Simulation summary

compound & space group & case & theory & remark & result \\
\hline
filled β-Mn-type Mo₃Pd₂N(001) & - & slab thickness = 8.5 Å & GGA-PBEsol & - & theoretical band gap 0.00 eV \\
MnCo₄ & P1̄ & - & GGA-PBEsol & - & D(E) averaged from about 0.4 eV below to about 0.4 eV above EF 1.427 states/eV per atom; spin polarization near the Fermi level -32.68 %; largest single-site spin moment (m_max) 2.499 Bohr magnetons \\
CuMoO₄-III(010) & - & slab thickness = 9.7 Å & HSE & not the ground state & E_vac − E_CBM 5.26 eV \\
ferroelectric LiNbO3 & R3c & Sn substituting for Li, 1 in 8 & r²SCAN & - & substitution energy E_sub 5.10 eV \\